Within r2SCAN, SrGaAlTe4 in P4/nbm (remark: doubtful) is found to have an average electronic part of the relative permittivity of 7.293 and a n$_{avg}$ (long-wavelength limit, mean over directions) of 2.701.
Within SevenNet-l3i5 (machine-learned potential), rhombohedral Sr$_2$SeTe in R3m, no. 160 is found to have a volume per atom of 34.8 Å³/atom.
cubic HfCa$_6$Se$_2$S$_6$ in Fm$\bar{3}$m, no. 225 was studied in rev-vdW-DF2 (remark: without LO-TO splitting), where its highest Γ-point phonon frequency equals 301 cm⁻¹.
tetragonal Al$_3$Sc$_2$ in P4/m, no. 83 was studied in PBEsol, where its lowest q = 0 optical phonon frequency ν$_{opt}$ (minus sign if imaginary) equals 157.1 cm⁻¹, its basal-plane resistivity due to electron-phonon scattering at room temperature equals 45.77 micro-ohm cm, its ρ$_c$ (phonon-limited, 300 K) equals 37.76 micro-ohm cm, its electron-phonon coupling constant λ equals 0.263 and its electron mean free path at room temperature equals 5.932 nm.